tetragonal ordered In$_{0.8}$Ga$_{0.2}$P$_{0.8}$As$_{0.2}$ in I$\bar{4}$m2, As$_{In}^{0}$ (next to 4 P), vs. pure elements, 30 atoms/cell by hybrid DFT (HSE06) (remark: doubtful: it includes the strain energy of another functional's geometry) => formation energy 2.40 eV
tetragonal NbVCrCo in I4/mmm by PBEsol+DMFT => maximum PM-phase persistent d-shell moment 0.518 Bohr magnetons, largest instantaneous d-shell magnetic moment 1.918 Bohr magnetons, effective mass enhancement 1.552
tetragonal YPtZnAl$_{2}$ in I4mm by hybrid DFT (HSE06) => density of states N(E) averaged over approximately E$_{F}$ ± 0.4 eV 0.418 states/eV per atom
orthorhombic VCl$_{2}$I in Cmcm by DFT (r2SCAN) => net magnetic moment μ 0.50 μB per atom